barium platinate (BaPtO3) (Cmcm) (temperature: 300) was studied in Boltzmann equation in PET-MAD, on a structure that the potential relaxed and DFT didn't, where its coherence (tunnelling) conductivity normalised to total κL at 300 K (BTE, MLIP force constants) equals 0.78 %, its 4ph share of the total scattering rate of heat-carrying phonons at 300 K (phonon BTE with an ML potential) equals 7.1 %, its κ-weighted median phonon MFP (MLIP, BTE, 300 K) equals 51.9 nm, its MLIP lattice thermal conductivity in the a direction at 300 K from the phonon BTE equals 36.19 W/(m K), its bb component of the lattice thermal conductivity tensor at 300 K (BTE with MLIP force constants) equals 11.51 W/(m K) and its MLIP-based BTE lattice thermal conductivity along c at 300 K equals 18.66 W/(m K).
Within Boltzmann equation in PET-MAD, on a structure that the potential relaxed and DFT didn't, ordered MgSe0.5S0.5 (R3m) (temperature: 300) is found to have a coherence (tunnelling) conductivity normalised to total κL at 300 K (BTE, MLIP force constants) of 0.52 %, a 4ph share of the total scattering rate of heat-carrying phonons at 300 K (phonon BTE with an ML potential) of 10.8 %, a κ-weighted median phonon MFP (MLIP, BTE, 300 K) of 74.3 nm, a MLIP lattice thermal conductivity in the a direction at 300 K from the phonon BTE of 23.54 W/(m K), a bb component of the lattice thermal conductivity tensor at 300 K (BTE with MLIP force constants) of 23.54 W/(m K) and a MLIP-based BTE lattice thermal conductivity along c at 300 K of 15.58 W/(m K).
Within Boltzmann equation in PET-MAD, on a structure that the potential relaxed and DFT didn't, IrPTe (P213) (temperature: 300) is found to have a coherence (tunnelling) conductivity normalised to total κL at 300 K (BTE, MLIP force constants) of 0.14 %, a 4ph share of the total scattering rate of heat-carrying phonons at 300 K (phonon BTE with an ML potential) of 5.7 %, a κ-weighted median phonon MFP (MLIP, BTE, 300 K) of 158.9 nm, a MLIP lattice thermal conductivity in the a direction at 300 K from the phonon BTE of 37.29 W/(m K), a bb component of the lattice thermal conductivity tensor at 300 K (BTE with MLIP force constants) of 37.29 W/(m K) and a MLIP-based BTE lattice thermal conductivity along c at 300 K of 37.29 W/(m K).
Within Boltzmann equation in PET-OMat, on a structure that the potential relaxed and DFT didn't, Ni2CaTeO6 (R-3) (temperature: 300) is found to have a coherence (tunnelling) conductivity normalised to total κL at 300 K (BTE, MLIP force constants) of 2.27 %, a 4ph share of the total scattering rate of heat-carrying phonons at 300 K (phonon BTE with an ML potential) of 4.4 %, a κ-weighted median phonon MFP (MLIP, BTE, 300 K) of 49.2 nm, a MLIP lattice thermal conductivity in the a direction at 300 K from the phonon BTE of 12.89 W/(m K), a bb component of the lattice thermal conductivity tensor at 300 K (BTE with MLIP force constants) of 12.89 W/(m K) and a MLIP-based BTE lattice thermal conductivity along c at 300 K of 4.43 W/(m K).